1. InAu2Zr (Pmmm): r2SCAN+SOC electronic DOS in a window of about ±0.2 eV centered on the Fermi energy 0.543 states/eV per atom
2. CdZn6S7 (R3m), +3.6% shear strain between [11-20] and [0001]: PET-OMat-S (machine-learned potential) (remark: without LO-TO splitting) ω_max(Γ) 332 cm-1
3. TaW3Mo4 (Pmmm): WC (remark: doubtful: it includes the strain energy of another functional's geometry) ΔHf -0.08 eV atom⁻¹
4. B4 zinc monoxide: HSE calculated VBM–CBM gap 2.51 eV; vs expt.: band gap = 3.37 eV (300 K)
5. PtPdGe (P6_3mc): vdW-DF3-opt1 calculated VBM–CBM gap 0.00 eV
6. ordered Cd0.25Mg0.75O (P-4m2): GGA-PBEsol calculated smallest valence-to-conduction band gap at the same k-point 1.698 eV
7. K2AsBr5 (C2): r²SCAN calculated smallest valence-to-conduction band gap at the same k-point 2.367 eV
8. SrCaMgAsSb (Cmc21): HSE ΔHf -1.14 eV atom⁻¹
9. ordered Ga0.5Al0.5Sb (Pmn2_1): DFT-LDA CBM effective mass 0.14 mₑ
10. LiNbO3-type lithium metatantalate, under uniaxial strain of +3% in the [0001] direction: PET-OMat-S (machine-learned potential) lowest zone-center optical phonon frequency (negative if imaginary) 136.3 cm-1, average lattice thermal conductivity at room temperature 4.697 W/m·K, κph(300 K) perpendicular to the c axis 4.296 W/m·K, phonon thermal conductivity along the c-axis at room temperature 5.499 W/m·K, isotopically pure lattice thermal conductivity κ_pure at room temperature, averaged over x, y and z 4.704 W/m·K; vs expt.: unstrained LiTaO3 (R3c): thermal conductivity = 4.2 W/(m K) (single crystal)
11. Sc6O (P-31m), external pressure of 1.5 GPa: WC electronic DOS in a window of about ±0.2 eV centered on the Fermi energy 1.514 states/eV per atom
12. ordered Mg0.25Zn0.5Cd0.25S0.25Te0.75 (Pm): GGA-PBEsol hole effective mass mh* harmonically averaged over directions 0.232 mₑ, Hill shear modulus 18.38 GPa, Hill-averaged Young's modulus 48.88 GPa, largest normal-mode wavenumber at the simulation cell's Brillouin-zone center 331.2 cm-1, ΔH_mix relative to MgZn3STe3 (Pm) and MgCd3STe3 (Pm) -15.15 meV per atom, Poisson's ratio (Hill) 0.330
13. Au2MgCaSi (I-4m2): GGA-PBEsol volume 20.2 Å^3/atom
14. LiNbO2 (lithium niobite) (P6_3/mmc), (11-20) biaxial strain, ε = +0.8%: GGA-PBEsol strain-induced change in total energy 1.083 meV per atom, mean in-plane stress (negative in compression) 2.808 GPa
15. AuCaSb (P6_3mc): optB86b-vdW (remark: doubtful: it includes the strain energy of another functional's geometry) ΔHf -0.83 eV atom⁻¹
16. Ge2SeTe (R3m): rVV10 ΔHf -0.15 eV atom⁻¹